Computed values

With r2SCAN on r2SCAN+rVV10 geometries, we obtain for a surface Ti atom (bonded to 5 N, and to O of the adsorbate; 0.1 Å below the adsorbate-free surface's top heavy atom) beside intact adsorbed acetic acid on bare TiN(100) (coverage 0.86 per nm²) a ground-state partial charge on Ti from Bader analysis of 1.89 e and an atoms-in-molecules (AIM) charge on Ti with the core vacancy present and its charge counted of 1.51 e.
Calculations on a surface Ti atom (bonded to H and 8 Si; level with the adsorbate-free surface's top heavy atom) beside intact adsorbed SiHMe3 on bare C54-TiSi2(001) (coverage 0.64 per nm²) with r2SCAN on r2SCAN+rVV10 geometries (remark: the thin slab distorts; the surface is metastable, as it has a lower form; at best metastable, as a reacted form is lower) yield a ground-state partial charge on Ti from Bader analysis of 1.25 e and an atoms-in-molecules (AIM) charge on Ti with the core vacancy present and its charge counted of 0.84 e.
Calculations on a Ti atom (in C9H21O6Ti; bonded to 3 O, and to 2 O of the surface) of the adsorbed product of the step O-Ti(OiPr)3* + O3 → O-Ti(OiPr)2(OCMe2-OOOH)* (earlier: Ti(OiPr)4 binds at O-H and loses OiPr as iPrOH) on hydroxylated anatase TiO2(001), with 4.7 terminal OH per nm² (coverage 0.78 per nm²) with r2SCAN on r2SCAN+rVV10 geometries (remark: the real surface's full reconstruction is left out; the product may have lower forms) yield a ground-state partial charge on Ti from Bader analysis of 2.27 e, an atoms-in-molecules (AIM) charge on Ti with the core vacancy present and its charge counted of 2.06 e and an extra electrons in the adsorbate's Bader volumes with the core hole relative to the ground state (overestimate of charge transfer) of 0.36.
With DFT-r2SCAN, we obtain for a Ti atom (bonded to 5 N at 1.94 to 2.15 Å; 2.3 Å from the defect's centre; in the electrode's outer plane) at an O vacancy (2.0 Å into the monoclinic HfO2(010) from the electrode's outer plane) in a stack of monoclinic HfO2(010) sandwiched between TiN(001) electrodes with an excess of 3.7 O atoms/nm² (remark: one small model of the interface; a lower structure may be missing) a Bader partial charge q of titanium (ground state) of 1.83 e.